1. an isolated pair of neutral Fe and Tl atoms, lowest electronic state found, relative to the separate atoms: scalar-relativistic ωB97M-V (remark: not checked against measurements) interaction energy at a separation of 0.35 Å 7555.9 eV, interaction energy at a separation of 0.4 Å 5145.9 eV, interaction energy at a separation of 0.45 Å 3632.0 eV, interaction energy at a separation of 0.5 Å 2629.4 eV, interaction energy at a separation of 0.6 Å 1415.1 eV, interaction energy at a separation of 0.7 Å 786.6 eV
2. OH-terminated amorphous HfO$_{2}$ (6.7 OH nm⁻²), F atom (bonded to C; one of 2 alike) of intact adsorbed CHF3, adsorbed at a surface density of 0.84 × 10¹⁴ per cm²: PBEsol ΔSCF on r²SCAN+rVV10 geometries (remark: its lab check passed, but had no case like this; one small patch, and a learned potential made the glass) F 1s core-level binding energy (CLBE, from the surface's pre-adsorption vacuum level, aligned to one measured peak) 693.25 eV
3. 180° DW on (010) in o-Hf$_{0.875}$Zr$_{0.125}$O$_{2}$ (Pca21), tetragonal component switched, polar layers matched across the boundary, locally orthorhombic Pbca, one sample of random alloy disorder on 168 sites: LDA on r²SCAN+rVV10 geometries (remark: not checked against measurements) domain wall formation energy (DWE) -40 mJ/m², mean barrier for the wall to move one step, held flat (with oxygen crossing the cation plane) 262 mJ/m²
4. amorphous In-Ga-Zn oxide (In:Ga:Zn = 3:2:1), O atom (bonded to 2 Ga and 1 Zn; to 1 In, 2 Ga and 1 Zn without the defect; 2.34 Å from the defect) at an O vacancy (charge 0; the missing O was bonded to 2 In and 2 Ga; nearest metals In at 2.1 Å, In at 2.1 Å, Ga at 2.1 Å, Ga at 2.4 Å and In at 3.5 Å): LAK on r²SCAN geometries (remark: such values missed their lab check; a learned potential made the glass) oxygen-17 quadrupolar coupling C_Q 3.55 MHz
5. gas-phase ion-pair formation e⁻ + InMe2(SMe) → InMe(SMe)⁺ + CH3⁻ + e⁻: PBE0-D3(BJ)//ωB97X-D3(BJ) (remark: not checked against measurements) thermodynamic threshold (T = 0 K) 8.95 eV
6. Mg-doped polar orthorhombic HfO$_{2}$ (Pca2₁) with Mg on 9.38% of cation sites and charge-compensating vacancies on 4.69% of O sites, no applied stress, random alloy modelled by one Hf$_{29}$Mg$_{3}$O$_{61}$ SQS, single-domain, axis convention: 1 the longest axis, 3 parallel to P on the fluorite-referenced branch: LDA (remark: not checked against measurements) elastic tensor component C$_{44}$ 61 GPa, elastic tensor component C$_{55}$ 46 GPa, elastic tensor component C$_{66}$ 94 GPa
7. the reaction Al(N(CH3)2)2* + RuCl4* → Al(N(CH3)2)2Cl* + RuCl3* on Al-terminated RuAl(100): rev-vdW-DF2 (remark: this method missed its lab check; close to its periodic image, so may depend on the cell's size) energy barrier measured from the isolated adsorbed reactants 0.09 eV
8. amorphous Si$_{36}$N$_{22}$C$_{28}$H$_{54}$ (SiCN:H, [H] = 39 at.%), one Ar atom, at the bottleneck of one simulation cell, centered 1.81 Å from the nearest atom of the unperturbed glass, shortest guest–host contact Ar···H 2.62 Å: rev-vdW-DF2 on r²SCAN+rVV10 geometries (remark: not checked against measurements; the glass is a bond-switching model) permeation barrier (highest point on the lowest-barrier path through the glass, relative to the free gas) 0.24 eV, diffusion energy barrier ΔE$_{diff}$ (top of the easiest pathway through the glass, with the lowest-energy site as zero) 0.48 eV
9. clean ZrN(100) surface with an adsorbed Al_6 cluster, most stable cluster geometry obtained, surface reaction not included: PBEsol (remark: the same calculation in r2SCAN+rVV10 missed its lab check) −E$_{form}$ per atom of the adsorbed cluster, relative to isolated adatoms (positive = stable) 0.36 eV, single-atom removal energy, referenced to an isolated adatom on the surface 0.48 eV, E/atom above the bulk metal 0.09 eV, mean adsorption energy per atom relative to free atoms (positive = exothermic) 3.72 eV, energy required to break up into separate 4- and 2-atom clusters on the surface 0.05 eV, energy required to break up into separate 3- and 3-atom clusters on the surface 0.45 eV
10. non-crystalline In-Ga oxide of metal composition In:Ga = 1:1, O atom (of a hydroxyl; neighbours In at 2.13 Å (which has 6 O), In at 2.16 Å (5 O), Ga at 2.28 Å (6 O); H at 0.985 Å; 0.99 Å from the defect) at interstitial H (charge +1; as a hydroxyl; nearest metals In at 2.6 Å, Ga at 2.8 Å, In at 2.8 Å, Ga at 3.0 Å and Ga at 3.0 Å), broadened by 1 eV, energy scale aligned to the experimental peak of ZnO: r²SCAN with a full core hole (remark: not checked against measurements; a learned potential made the glass) cross section at the 1st of 4 maxima in the O K-edge NEXAFS spectrum 0.76 Mb, O K-edge XAS peak cross-section (peak 2 of 4) 1.09 Mb, σ$_{abs}$ at the 3rd of 4 O K-edge peaks 1.20 Mb, O K-edge NEXAFS peak height (absolute cross section, 4th of 4 peaks) 0.42 Mb
11. amorphous multicomponent oxide with In, Ga and Zn cations in a mole ratio of 3:1:2, O atom (bonded to 1 In, 2 Ga and 1 Zn at 1.89 to 2.14 Å), defect-free quenched configuration #6: r2SCAN (remark: such values missed their lab check; a learned potential made the glass) oxygen-17 quadrupolar coupling C_Q -2.09 MHz, electric field gradient asymmetry parameter 0.19
12. gas-phase reaction Nb(OEt)5 + SiH4 → NbH(OEt)4 + SiH3(OEt): ωB97M-V//PBE0-D3(BJ) (remark: not checked against measurements; the saddle lies below the separated products; a lower saddle may have been missed) enthalpy of activation at 298 K (one step, relative to separated reactants) 24.6 kJ mol⁻¹, activation Gibbs energy ΔG‡ at 298 K and 1 bar for a single step, with separated reactants as the zero of energy 75 kJ mol⁻¹, activation Gibbs energy ΔG‡ at 500 K and 1 bar for a single step, with separated reactants as the zero of energy 108 kJ mol⁻¹, activation Gibbs energy ΔG‡ at 700 K and 1 bar for a single step, with separated reactants as the zero of energy 142 kJ mol⁻¹
13. monoclinic ZrO2 (P21/c), Ge on Zr's site, charge -1, spin 1/2, about C1 symmetry, nucleus: O with 1 Ge at 1.84 Å and 2 Zr at 2.10 to 2.17 Å, 1.84 Å from the atom with the most spin: r²SCAN on HSE06 geometries (remark: this charge is never the stable one; in a test radical the isotropic part was over 25% off the all-electron value) isotropic part of the ¹⁷O hyperfine tensor -62.5 MHz, A$_{dip}$(¹⁷O) (A∥ = A$_{iso}$ + 2A_dip) -12.8 MHz
14. GaAs:Mg (F-43m, N_Mg = 6.9×10²⁰ cm⁻³, 3.12% of Ga sites), neutral dopants in a periodic supercell, undoped r2SCAN lattice parameters, without SOC: TASK on r²SCAN geometries (remark: not checked against measurements) root-mean-square matrix element for hole scattering by dopants, multiplied by the cell volume, at wavevector transfer 0.55 Å⁻¹ and 0.27 eV from the band edge 41 eV Å³
15. cyclic surface species cyclo[C(CH$_{2}$CH$_{3}$)(SiI$_{3}$)CHCHCHCH] on the mixed nickel/silicon-terminated NiSi(111) face: detailed balance with unit sticking on optB88-vdW//rev-vdW-DF2 (remark: the same calculation in rev-vdW-DF2 missed its lab check on binding energies) log10(k$_{d}$/s⁻¹) for desorption at 200 °C 1.5, log10(k$_{d}$/s⁻¹) for desorption at 300 °C 4.9, log10(k$_{d}$/s⁻¹) for desorption at 400 °C 7.3
16. wurtzite aluminium nitride, O–vacancy defect pair (O$_\text{N}$–V$_\text{Al}$), charge 0, spin 1, about Cs symmetry, nucleus: N with 3 Al at 1.82 to 1.83 Å, 3.36 Å from the atom with the most spin: PBEsol on HSE06 geometries isotropic ¹⁴N hfcc 9.35 MHz, b(¹⁴N) in A∥ = a + 2b 7.98 MHz, e²Qq/h (¹⁴N) 2.27 MHz, spin-up minus spin-down electron count in the atom's Voronoi cell 0.356 electrons